1. VMgB<sub>3</sub> in Cmcm, No. 63: r2SCAN volume 9 Å^3/atom
2. Zn<sub>2</sub>LiCsH<sub>6</sub> in C2/c, No. 15: r2SCAN volume 17 Å^3/atom
3. Cu2NbGe in P4/mmm: r2SCAN plasma frequency 4.45 eV, Fermi-surface rms average of v<sub>F</sub> 5.31 ×10⁵ m/s, interconnect figure of merit ρλ 13.8 ×10⁻¹⁶ Ω m², smallest principal plasma frequency 3.59 eV, ħω_p (max) 4.82 eV, resistivity–mean free path product along the best axis 11.6 ×10⁻¹⁶ Ω m²
4. Al<sub>3</sub>CuGd in I4mm, No. 107: r2SCAN nearest-neighbour bond length d(Cu–Al) 2.34 Å, nearest-neighbour bond length d(Gd–Al) 3.09 Å
5. Ag<sub>3</sub>Mg<sub>5</sub> in I4/mmm, No. 139: r2SCAN enthalpy of formation -0.2 eV atom⁻¹
6. C<sub>9</sub>H<sub>6</sub>FeO<sub>8</sub> in P-1, No. 2: r²SCAN+rVV10 bulk elastic modulus 12 GPa
7. IrNiCr<sub>2</sub> in Pmm2, No. 25: r2SCAN electronic density of states N(E<sub>F</sub>) with SO coupling 0.96 per eV per atom, spin-orbit-corrected cohesive energy E<sub>coh</sub> 4.57 eV atom⁻¹
8. ordered Ba<sub>0.5</sub>Ca<sub>0.5</sub>N<sub>2</sub> in C2, No. 5: r2SCAN bulk-to-shear modulus ratio 2.03, longitudinal sound velocity 4.74 km/s, sound velocity v<sub>T</sub> (shear mode) 2.59 km/s, average sound velocity 2.89 km/s, θ<sub>D</sub> 343 K, glass limit of κ<sub>lat</sub> 0.88 W/m·K
9. DyFe6Sn6 in Cmcm: r2SCAN DOS(E<sub>F</sub>) 0.36 per eV per atom
10. NaH in Fm-3m: r2SCAN hydrogen 1s occupation number per atom 1.6, VBM-referenced center of mass of the occupied H 1s partial DOS -0.81 eV
11. RhRu<sub>5</sub> in Cm, No. 8: r2SCAN free-carrier plasma energy without interband screening 7.41 eV, lowest principal unscreened plasma frequency 6.66 eV, lowest plasmon energy 10.55 eV, plasmonic FOM (−Re ε/Im ε) at 633 nm 0.02, α<sub>s</sub> (opaque sample) 26 %, daylight transmittance of a 10 nm film 6 %
12. C₂₀H₂₈CoNa₂O₂₆ in P-1: HSE06 calculated energy band gap 2.9 eV